crystal	system	theory	remark	reaction energy (each species adsorbed separately) [eV]
H transfer from adsorbed H₂O to adsorbed acac, giving Hacac* + OH*, on Ir(100)	Hacac: acetylacetone (enol), acac: acetylacetonate	r2SCAN+rVV10//rev-vdW-DF2	not checked against measurements	-0.39